## low-density a-InGaZnO4 model with ρ = 5.24 g·cm⁻³, O atom (bonded to 2 In and 1 Zn; 3.64 Å from the defect) at interstitial H (charge +1; as a hydroxyl; nearest metals Ga at 2.3 Å, Zn at 2.5 Å, In at 2.6 Å, Ga at 2.8 Å and Zn at 3.4 Å)
r2SCAN results
remark: such values missed their lab check; a learned potential made the glass; includes a lasting rearrangement of the glass
quadrupole coupling C_Q of ¹⁷O: 4.19 MHz
field-gradient asymmetry η: 0.15